First-principles data

| Formula | Space group | System | Functional | Remark | Result |
|---|---|---|---|---|---|
| InP | - | As dopant on an In site, charge +1, spin 1/2, about Td symmetry, nucleus: As with 4 P at 2.45 to 2.47 Å, part of the defect, 2.45 Å from the atom with the most spin | r2SCAN on HSE06 geometries | - | quadrupole coupling eQVzz/h of ⁷⁵As 0.00 MHz; net spin on the atom (in its Voronoi cell) 0.057 electrons |
| GaAs | - | B dopant on a Ga site complexed with a vacant Ga site, charge 0, spin 3/2, about Cs symmetry, nucleus: As with 3 Ga at 2.45 to 2.46 Å, 4.33 Å from the atom with the most spin | PBEsol on HSE06 geometries | the ground state is unsure; not a gapped ground state in this method; rough, as it's sensitive to the k-mesh | quadrupole coupling eQVzz/h of ⁷⁵As 81.9 MHz |
| 4H-SiC | - | As dopant on a Si site complexed with a Si-on-C antisite, 4H polytype, charge 0, spin 1/2, on the hexagonal site of C and the quasi-cubic site of Si, about Cs symmetry, nucleus: As with 3 C at 1.97 to 1.98 Å and 1 Si at 2.21 Å, part of the defect and with the most spin | HSE06 | this charge is never the stable one | quadrupole coupling eQVzz/h of ⁷⁵As -154 MHz; field-gradient asymmetry η 0.02; net spin on the atom (in its Voronoi cell) 0.162 electrons; net s spin on the atom (in its PAW sphere) 0.056 electrons; net p spin on the atom (in its PAW sphere) 0.017 electrons; net d spin on the atom (in its PAW sphere) 0.028 electrons |
| rutile GeO2 | P42/mnm | As on Ge's site next to As on Ge's site, charge +1, spin 1/2, about C2v symmetry, nucleus: As with 6 O at 1.88 to 2.01 Å, part of the defect and with the most spin | HSE06 | this charge is never the stable one | quadrupole coupling eQVzz/h of ⁷⁵As -31.2 MHz; field-gradient asymmetry η 0.35; net spin on the atom (in its Voronoi cell) 0.288 electrons; net s spin on the atom (in its PAW sphere) 0.308 electrons; net p spin on the atom (in its PAW sphere) 0.001 electrons; net d spin on the atom (in its PAW sphere) -0.002 electrons |